Computed values

AlRhCa (Pnma, orthorhombic); DFT (r2SCAN); calcium 3d density of states at the Fermi energy per eV per calcium atom 0.27; rhodium 4d density of states at the Fermi energy per eV per rhodium atom 0.40; aluminum 3p density of states at the Fermi energy per eV per aluminum atom 0.52
HfNbMnCo (F-43m); DFT (r2SCAN); hafnium 5d density of states at the Fermi energy per eV per hafnium atom 0.31; niobium 4d density of states at the Fermi energy per eV per niobium atom 0.52; manganese 3d density of states at the Fermi energy per eV per manganese atom 0.46; cobalt 3d density of states at the Fermi energy per eV per cobalt atom 0.25
Zr₄C₃N (Pm3̄m, cubic); DFT (r2SCAN); zirconium 4d density of states at the Fermi energy per eV per zirconium atom 0.22; carbon 2p density of states at the Fermi energy per eV per carbon atom 0.16; nitrogen 2p density of states at the Fermi energy per eV per nitrogen atom 0.083
Al₃Y₃Ge₂ (Cmcm, orthorhombic); DFT (r2SCAN); yttrium 4d density of states at the Fermi energy per eV per yttrium atom 0.66; aluminum 3p density of states at the Fermi energy per eV per aluminum atom 0.22; germanium 4s density of states at the Fermi energy per eV per germanium atom 0.024; germanium 4p density of states at the Fermi energy per eV per germanium atom 0.12
Pt₃PdCa₂Ge₄ (P4̄m2, tetragonal); DFT (r2SCAN); calcium 3d density of states at the Fermi energy per eV per calcium atom 0.34; palladium 4d density of states at the Fermi energy per eV per palladium atom 0.33; platinum 5d density of states at the Fermi energy per eV per platinum atom 0.32; germanium 4s density of states at the Fermi energy per eV per germanium atom 0.051; germanium 4p density of states at the Fermi energy per eV per germanium atom 0.43
VMn2Rh3 (Pmmm); DFT (r2SCAN); vanadium 3d density of states at the Fermi energy per eV per vanadium atom 0.82; manganese 3d density of states at the Fermi energy per eV per manganese atom 0.28; rhodium 4d density of states at the Fermi energy per eV per rhodium atom 0.48
ZnAg₃Mg₂ (Cmmm, orthorhombic); DFT (r2SCAN); silver 4d density of states at the Fermi energy per eV per silver atom 0.024; zinc 3d density of states at the Fermi energy per eV per zinc atom 0.004
Sn₄Rh₃MnLa₂ (P4̄m2, tetragonal); DFT (r2SCAN); lanthanum 5d density of states at the Fermi energy per eV per lanthanum atom 0.70; lanthanum 4f density of states at the Fermi energy per eV per lanthanum atom 0.087; manganese 3d density of states at the Fermi energy per eV per manganese atom 0.41; rhodium 4d density of states at the Fermi energy per eV per rhodium atom 0.58; tin 5s density of states at the Fermi energy per eV per tin atom 0.029; tin 5p density of states at the Fermi energy per eV per tin atom 0.43
ZnBiF₆ (P3̄1c, trigonal); DFT (r2SCAN); bismuth 6s density of states at the Fermi energy per eV per bismuth atom 0.90; bismuth 6p density of states at the Fermi energy per eV per bismuth atom 0.008; zinc 3d density of states at the Fermi energy per eV per zinc atom 0.12; fluorine 2p density of states at the Fermi energy per eV per fluorine atom 0.29
SnFe₃Ti₂ (P6₃/mmc, hexagonal); DFT (r2SCAN); titanium 3d density of states at the Fermi energy per eV per titanium atom 0.62; iron 3d density of states at the Fermi energy per eV per iron atom 0.30; tin 5s density of states at the Fermi energy per eV per tin atom 0.020; tin 5p density of states at the Fermi energy per eV per tin atom 0.21
Ca2InBi3 (C2/c); r²SCAN+rVV10; calcium 3d density of states at the Fermi energy per eV per calcium atom 0.23; indium 5s density of states at the Fermi energy per eV per indium atom 0.12; indium 5p density of states at the Fermi energy per eV per indium atom 0.40; bismuth 6s density of states at the Fermi energy per eV per bismuth atom 0.024; bismuth 6p density of states at the Fermi energy per eV per bismuth atom 0.48
La2InSi2 (Pbam); DFT (r2SCAN); lanthanum 5d density of states at the Fermi energy per eV per lanthanum atom 0.45; lanthanum 4f density of states at the Fermi energy per eV per lanthanum atom 0.069; indium 5s density of states at the Fermi energy per eV per indium atom 0.11; indium 5p density of states at the Fermi energy per eV per indium atom 0.23; silicon 3p density of states at the Fermi energy per eV per silicon atom 0.14
La12Co5Rh (C2/m); r²SCAN+rVV10; lanthanum 5d density of states at the Fermi energy per eV per lanthanum atom 1.04; lanthanum 4f density of states at the Fermi energy per eV per lanthanum atom 0.088; cobalt 3d density of states at the Fermi energy per eV per cobalt atom 0.25; rhodium 4d density of states at the Fermi energy per eV per rhodium atom 0.16
PtPd₃Fe₂ (Cmmm, orthorhombic); DFT (r2SCAN); iron 3d density of states at the Fermi energy per eV per iron atom 0.79; palladium 4d density of states at the Fermi energy per eV per palladium atom 0.36; platinum 5d density of states at the Fermi energy per eV per platinum atom 0.46
CdSnSbAs (R3m); r²SCAN+rVV10; cadmium 4d density of states at the Fermi energy per eV per cadmium atom 0.003; tin 5s density of states at the Fermi energy per eV per tin atom 0.002; tin 5p density of states at the Fermi energy per eV per tin atom 0.001; antimony 5s density of states at the Fermi energy per eV per antimony atom 0.001; antimony 5p density of states at the Fermi energy per eV per antimony atom 0.015; arsenic 4s density of states at the Fermi energy per eV per arsenic atom 0.00
Ta₂MgN₃ (P6₃/mcm, hexagonal); DFT (r2SCAN); tantalum 5d density of states at the Fermi energy per eV per tantalum atom 0.010; nitrogen 2p density of states at the Fermi energy per eV per nitrogen atom 0.001
La3In3Al (C2/m); DFT (r2SCAN); lanthanum 5d density of states at the Fermi energy per eV per lanthanum atom 0.73; lanthanum 4f density of states at the Fermi energy per eV per lanthanum atom 0.058; indium 5s density of states at the Fermi energy per eV per indium atom 0.019; indium 5p density of states at the Fermi energy per eV per indium atom 0.27; aluminum 3p density of states at the Fermi energy per eV per aluminum atom 0.14
VTi₃C₄ (I4/mmm, tetragonal); DFT (r2SCAN); titanium 3d density of states at the Fermi energy per eV per titanium atom 0.28; vanadium 3d density of states at the Fermi energy per eV per vanadium atom 0.82; carbon 2p density of states at the Fermi energy per eV per carbon atom 0.15
GaNiV (P6̄2m, hexagonal); DFT (r2SCAN); vanadium 3d density of states at the Fermi energy per eV per vanadium atom 1.66; nickel 3d density of states at the Fermi energy per eV per nickel atom 0.83; gallium 4s density of states at the Fermi energy per eV per gallium atom 0.043; gallium 4p density of states at the Fermi energy per eV per gallium atom 0.20
AgPt₆Mo (P4/mmm, tetragonal); DFT (r2SCAN); molybdenum 4d density of states at the Fermi energy per eV per molybdenum atom 1.24; platinum 5d density of states at the Fermi energy per eV per platinum atom 0.73; silver 4d density of states at the Fermi energy per eV per silver atom 0.14
CaMn2C2 (I4/mmm); DFT (r2SCAN); calcium 3d density of states at the Fermi energy per eV per calcium atom 0.13; manganese 3d density of states at the Fermi energy per eV per manganese atom 0.43; carbon 2p density of states at the Fermi energy per eV per carbon atom 0.11
Al₂Au₄TiSc (P4/mmm, tetragonal); DFT (r2SCAN); scandium 3d density of states at the Fermi energy per eV per scandium atom 0.48; titanium 3d density of states at the Fermi energy per eV per titanium atom 0.85; gold 5d density of states at the Fermi energy per eV per gold atom 0.066; aluminum 3p density of states at the Fermi energy per eV per aluminum atom 0.23
Zn₉Au₂Ba (I4₁/amd, tetragonal); DFT (r2SCAN); barium 5d density of states at the Fermi energy per eV per barium atom 0.87; gold 5d density of states at the Fermi energy per eV per gold atom 0.062; zinc 3d density of states at the Fermi energy per eV per zinc atom 0.006
Co₂NbTi₅Zr₂ (P4/mbm, tetragonal); DFT (r2SCAN); zirconium 4d density of states at the Fermi energy per eV per zirconium atom 0.98; titanium 3d density of states at the Fermi energy per eV per titanium atom 1.05; niobium 4d density of states at the Fermi energy per eV per niobium atom 1.11; cobalt 3d density of states at the Fermi energy per eV per cobalt atom 0.53
SnZnCa (P6₃/mmc, hexagonal); DFT (r2SCAN); calcium 3d density of states at the Fermi energy per eV per calcium atom 0.13; zinc 3d density of states at the Fermi energy per eV per zinc atom 0.002; tin 5s density of states at the Fermi energy per eV per tin atom 0.005; tin 5p density of states at the Fermi energy per eV per tin atom 0.056
CuPt₆Pd₅ (Immm, orthorhombic); DFT (r2SCAN); palladium 4d density of states at the Fermi energy per eV per palladium atom 1.51; platinum 5d density of states at the Fermi energy per eV per platinum atom 1.74; copper 3d density of states at the Fermi energy per eV per copper atom 0.42
Ni₃Ca (R3̄m, rhombohedral); DFT (r2SCAN); calcium 3d density of states at the Fermi energy per eV per calcium atom 0.15; nickel 3d density of states at the Fermi energy per eV per nickel atom 0.73
Ga₂Co₃Y (Cmmm, orthorhombic); DFT (r2SCAN); yttrium 4d density of states at the Fermi energy per eV per yttrium atom 0.26; cobalt 3d density of states at the Fermi energy per eV per cobalt atom 0.41; gallium 4s density of states at the Fermi energy per eV per gallium atom 0.004; gallium 4p density of states at the Fermi energy per eV per gallium atom 0.16
Cu₃Pd₂Sr (P6/mmm, hexagonal); DFT (r2SCAN); strontium 4d density of states at the Fermi energy per eV per strontium atom 0.25; palladium 4d density of states at the Fermi energy per eV per palladium atom 0.16; copper 3d density of states at the Fermi energy per eV per copper atom 0.088
Ag₂Rh₃Ca₈ (Cmmm, orthorhombic); DFT (r2SCAN); calcium 3d density of states at the Fermi energy per eV per calcium atom 0.27; rhodium 4d density of states at the Fermi energy per eV per rhodium atom 0.18; silver 4d density of states at the Fermi energy per eV per silver atom 0.009
Zn₃NiBa₄ (Pmm2, orthorhombic); DFT (r2SCAN); barium 5d density of states at the Fermi energy per eV per barium atom 0.98; nickel 3d density of states at the Fermi energy per eV per nickel atom 0.32; zinc 3d density of states at the Fermi energy per eV per zinc atom 0.007
AlZn₃Ag₂ (C2/m, monoclinic); DFT (r2SCAN); silver 4d density of states at the Fermi energy per eV per silver atom 0.041; zinc 3d density of states at the Fermi energy per eV per zinc atom 0.006; aluminum 3p density of states at the Fermi energy per eV per aluminum atom 0.35